According to optPBE-vdW, Ni2Pt4RuIrMo8 (Imm2) has a DOS near EF (about ±0.4 eV) of 0.984 states/eV per atom and a mixing energy relative to Mo4RuPt2Ni and Mo4IrPt2Ni in the Amm2 structure of 0.197 meV/atom. At the HSE06 level, a neutral aluminum vacancy (next to 4 Al, 2 B and 8 Ru) in Al3Ru4B2 (P4/mmm) (periodic cell with 36 atoms) shows a DOS near EF (about ±0.4 eV) of 0.240 states/eV per atom. According to HSE06, Al3CuAg2W2 (P4mm) has a DOS near EF (about ±0.4 eV) of 0.408 states/eV per atom. According to r²SCAN, PdSr3Ba (Pm-3m) has a DOS near EF (about ±0.4 eV) of 0.814 states/eV per atom. At the BEEF-vdW level, Sn substituting for In in HfZrInAl (P4mm) (1 in 8) shows a DOS near EF (about ±0.4 eV) of 0.667 states/eV per atom. According to r²SCAN, Os substituting for Fe (site 1 of 4) in Sc3Fe8Ga (Cm) (1 in 24) has a DOS near EF (about ±0.4 eV) of 0.700 states/eV per atom, a DOS spin polarization near EF of -32.31 %, a total spin magnetic moment of the cell of 46.02 μ_B and a largest atomic spin magnetic moment of 2.558 μ_B. According to BEEF-vdW, N substituting for O (site 2 of 5) in Y3WO7 (C2221) (1 in 28) has a DOS near EF (about ±0.4 eV) of 0.261 states/eV per atom. At the vdW-DF2 level, BiCuAu5 (P4/mmm) shows a DOS near EF (about ±0.4 eV) of 0.348 states/eV per atom. According to HISS, molybdenum substituting for indium (6-fold site) in In3Pt2 (P-3m1) (1 in every 18 substituted) has a DOS near EF (about ±0.4 eV) of 0.238 states/eV per atom, a DOS spin polarization near EF of 9.88 %, a total spin magnetic moment of the cell of 3.682 μ_B and a largest atomic spin magnetic moment of 2.914 μ_B. At the rVV10 level, HfSeTe (Pm) shows a DOS near EF (about ±0.4 eV) of 0.197 states/eV per atom. According to r²SCAN, Ag3Pt5 (Cmmm) has a DOS near EF (about ±0.4 eV) of 0.775 states/eV per atom. At the PBEsol level, germanium substituting for copper in CuBa2O3 (Immm) (1 in every 5 substituted) shows a DOS near EF (about ±0.4 eV) of 0.136 states/eV per atom. At the r2SCAN+SOC level, BiIn4Te3 (I4/mmm) shows a DOS near EF (about ±0.4 eV) of 0.361 states/eV per atom. At the r²SCAN level, a neutral zinc-on-silver antisite defect (site 1 of 7) in ZnAg14Au (Amm2) (periodic cell with 32 atoms) shows a DOS near EF (about ±0.4 eV) of 0.250 states/eV per atom. At the r2SCAN+SOC level, Au2CuRuLa4 (Pmm2) shows a DOS near EF (about ±0.4 eV) of 0.741 states/eV per atom and a mixing energy relative to La4RuCu3 and La4RuAu3 in the Pmm2 structure of -0.357 meV/atom. According to HISS, a neutral tungsten-on-titanium antisite defect in W6Ti (R-3m) (periodic cell with 28 atoms) has a DOS near EF (about ±0.4 eV) of 0.310 states/eV per atom. At the r2SCAN+rVV10 level, Y substituting for Ti (site 2 of 2) in D024 TiPt3 (P63/mmc) (1 in 12) shows a DOS near EF (about ±0.4 eV) of 0.443 states/eV per atom. According to WC, Ni2PtCo3FeMn (P2/m) has a DOS near EF (about ±0.4 eV) of 1.179 states/eV per atom, a DOS spin polarization near EF of -24.26 % and a largest atomic spin magnetic moment of 3.182 μ_B. According to PBEsol, AlTi4CN2 (P63/mmc) has a DOS near EF (about ±0.4 eV) of 0.412 states/eV per atom. At the HSEsol level, B11 CuTi shows a DOS near EF (about ±0.4 eV) of 0.421 states/eV per atom. At the r²SCAN level, substitutional cobalt in α-Sn (1 in every 32 substituted) (remark: doubtful) shows a DOS near EF (about ±0.4 eV) of 0.211 states/eV per atom, a DOS spin polarization near EF of 27.49 % and a total spin magnetic moment of the cell of 2.088 μ_B. According to HSE06, silicon substituting for gallium (site 2 of 5) in Ga5InN5As (Cm) (1 in every 15 substituted) has a DOS near EF (about ±0.4 eV) of 0.055 states/eV per atom. At the PBEsol+SOC level, GaV2Ta2Ge (C2/m) shows a DOS near EF (about ±0.4 eV) of 0.738 states/eV per atom. At the PBEsol level, Fe4Si3Ge (Im-3m) (remark: doubtful) shows a DOS near EF (about ±0.4 eV) of 0.496 states/eV per atom.